Computed values

Formula & Symmetry & Functional & Average distance from the Hg site to its 3 nearest neighbors [Å] \\
\hline
SnHg$_{3}$Se$_{2}$Te$_{2}$ & No. 6 & rVV10 & 3.006 \\